First-principles data

With PET-OMAD-S (machine-learned potential), we obtain for a (11-20)-oriented surface of WMoGe2 (P-6m2, hexagonal) (7.9 Å slab) a surface energy per unit area of 2.43 J/m^2.